Calculated properties

1. ZrAl2B6 (R-3m): r2SCAN isotropic aggregate VP 9.432 km/s, polycrystalline transverse sound velocity 5.523 km/s, θD^el 867.3 K
2. BeZn3O4 (I-42m), under 7.5 GPa: PBEsol volume per atom 9.9 Å³/atom